{"compound": "bare (0001) face of ruthenium", "system": "reaction Ru(EtCp)2 → C14H17Ru* + H* (by C-H scission; Ru(EtCp)2 = bis(ethylcyclopentadienyl)ruthenium) at a full inhibitor layer of N,N-dimethylaniline (bound by PhNMe2 → C8H10N* + ½ H2; 1.9 per nm²), 1.57 nm² surface unit cell, gas-phase pressure of 10 Pa", "method": "transition-state theory on r2SCAN+rVV10", "remark": "not checked against measurements; with estimated vibrations", "Arrhenius activation energy of the reaction from the adsorbed state (250 °C) [eV]": 1.28, "log10 of the prefactor of the reaction from the adsorbed state in s⁻¹ (250 °C)": 12.8, "log10 of the rate constant of the reaction from the adsorbed state in s⁻¹ (250 °C)": 0.5, "log10 of the reverse rate constant in s⁻¹ (250 °C)": 10.6, "log10 of the reaction probability per collision (250 °C)": -10.2}
{"compound": "amorphous Al2O3 with 7.2 OH per nm²", "system": "reaction [C4H9O3P]H* + MoOCl4 → [C4H9O3P]MoOCl3* + HCl at a full inhibitor layer of butylphosphonic acid (bound by BuPO3H2 + OH* → PC4H10O3* + H2O; 5.4 per nm²), less one molecule per cell,, 1.11 nm² cell, gas at 10 Pa", "method": "transition-state theory on rev-vdW-DF2//r2SCAN+rVV10", "remark": "not checked against measurements; one patch of a glass that a learned potential made; the reference layer relaxed to a lower form; the slab has a lower form; with estimated vibrations", "Arrhenius activation energy of the reaction from the adsorbed state (400 °C) [eV]": 1.03, "log10 of the rate constant of the reaction from the adsorbed state in s⁻¹ (400 °C)": 4.2, "log10 of the reaction probability per collision (400 °C)": -7.3}
{"compound": "methylated amorphous SiO₂ with 2.8 × 10¹⁴ Si-CH₃/cm² and 1.4 × 10¹⁴ OH/cm² (SiOCH model)", "system": "reaction OH* + phenol → OPh* + H2O, 1.45 nm² surface unit cell, gas-phase pressure of 10 Pa", "method": "transition-state theory on optB88-vdW//r2SCAN+rVV10", "remark": "r2SCAN+rVV10 missed its lab check on sticking probabilities; one patch of a glass that a learned potential made; the slab may have a lower form; with estimated vibrations", "Arrhenius activation energy of the reaction from the adsorbed state (250 °C) [eV]": 1.42, "log10 of the rate constant of the reaction from the adsorbed state in s⁻¹ (250 °C)": -1.9, "log10 of the reverse rate constant in s⁻¹ (250 °C)": 1.5, "log10 of the reaction probability per collision (250 °C)": -10.6}
{"compound": "a-Si₃N₄ with 4.3 NH₂/nm² and 4.3 NH/nm²", "system": "reaction phenol → OPh* + H* (by O-H scission, opening one of the surface's Si-N bonds), 1.16 nm² surface unit cell, gas-phase pressure of 10 Pa", "method": "transition-state theory on optB88-vdW//r2SCAN+rVV10", "remark": "r2SCAN+rVV10 missed its lab check on sticking probabilities; its edge-sharing tetrahedra may be unusually reactive; one patch of a glass that a learned potential made; the slab has a lower form", "Arrhenius activation energy of the reaction from the adsorbed state (250 °C) [eV]": 1.18, "log10 of the rate constant of the reaction from the adsorbed state in s⁻¹ (250 °C)": 1.3, "log10 of the reverse rate constant in s⁻¹ (250 °C)": -2.1, "log10 of the forward rate per site in s⁻¹, ignoring the reverse reaction (250 °C)": -1.8}
{"compound": "amorphous HfO2 with 6.7 OH per nm²", "system": "reaction OH* + ethanedithiol → C2H5S2* + H2O (ethanedithiol = 1,2-ethanedithiol), 1.19 nm² cell, gas at 10 Pa", "method": "transition-state theory on r2SCAN+rVV10", "remark": "this method missed its lab check on sticking probabilities; a lower path may exist; one patch of a glass that a learned potential made", "Arrhenius activation energy of the reaction from the adsorbed state (250 °C) [eV]": 0.44, "log10 of the prefactor of the reaction from the adsorbed state in s⁻¹ (250 °C)": 12.5, "log10 of the rate constant of the reaction from the adsorbed state in s⁻¹ (250 °C)": 8.3, "log10 of the reaction probability per collision (250 °C)": -0.5}
{"compound": "bare W(110)", "system": "reaction HfI4 → HfI3* + I* at a full inhibitor layer of butanethiol (bound by BuSH → C4H9* + S* + ½ H2; 2.7 per nm²), 1.48 nm² cell, gas at 10 Pa", "method": "transition-state theory on r2SCAN+rVV10", "remark": "not checked against measurements; from a constrained structure, not a true saddle; the inhibitors move aside, over an unknown barrier; the top may be a constrained point on the way into the layer; with estimated vibrations", "Arrhenius activation energy of the reaction from the adsorbed state (250 °C) [eV]": 0.53, "log10 of the prefactor of the reaction from the adsorbed state in s⁻¹ (250 °C)": 12.2, "log10 of the rate constant of the reaction from the adsorbed state in s⁻¹ (250 °C)": 7.2, "log10 of the reverse rate constant in s⁻¹ (250 °C)": 0.0, "log10 of the forward rate per site in s⁻¹, ignoring the reverse reaction (250 °C)": -1.0}